DFT results

At the DFT-r2SCAN level, SrBaNH (R3m, rhombohedral) shows an ε∞ (r2SCAN) of 5.71.

According to DFT-r2SCAN, Zr2MgCaN4 (P2/m, monoclinic) has an ε∞ (r2SCAN) of 8.13.

According to DFT-r2SCAN, AsPO4 (P21, monoclinic) has an ε∞ (r2SCAN) of 3.18.

According to DFT-r2SCAN, InBiO3 (Pnma, orthorhombic) has an ε∞ (r2SCAN) of 5.71.

According to DFT-r2SCAN, Be2Al2Te5 (Imm2) has an ε∞ (r2SCAN) of 7.11.

At the DFT-r2SCAN level, CdI2-type HfS2 shows an ε∞ (r2SCAN) of 7.49. When it is measured, the electronic permittivity is 6.2 (in the basal plane, infrared reflectivity).

According to DFT-r2SCAN, Cs4Br9Cl3 (R3m) has an ε∞ (r2SCAN) of 3.56.

According to DFT-r2SCAN, chalcopyrite-type ZnSiP2 has an ε∞ (r2SCAN) of 9.49. Measurements on it find an electronic permittivity of 9.68 (along c, 300 K, infrared reflectivity).

According to DFT-r2SCAN, LaF3 (P63/mmc, hexagonal) has an ε∞ (r2SCAN) of 2.76.

According to DFT-r2SCAN, SrGe2B2O8 (Pnma, orthorhombic) has an ε∞ (r2SCAN) of 2.90.

According to DFT-r2SCAN, CsScSn2O6 (P-31m) has an ε∞ (r2SCAN) of 2.98.

At the DFT-r2SCAN level, Cs2NaGaSb2 (Ibam) shows an ε∞ (r2SCAN) of 7.28.

At the DFT-r2SCAN level, NaHCl2 (C2/m, monoclinic) shows an ε∞ (r2SCAN) of 2.46.

At the DFT-r2SCAN level, Ti3Ca2O8 (C2/m, monoclinic) shows an ε∞ (r2SCAN) of 4.45.

According to DFT-r2SCAN, Ca3SbAs (R-3) has an ε∞ (r2SCAN) of 7.00.

According to DFT-r2SCAN, BePbGeO4 (R3, rhombohedral) has an ε∞ (r2SCAN) of 3.68.